Crystal	Method	Remark	Density [g/cm³]	Young's modulus [GPa]	Mean coordination of the cations	Mean bond length [Å]	Formation energy [eV/atom]
non-crystalline Si-Sr-O (cation ratio Si:Sr = 73:27)	r2SCAN+rVV10	a learned potential made the glass	3.020	61.6	4.75	2.008	-3.08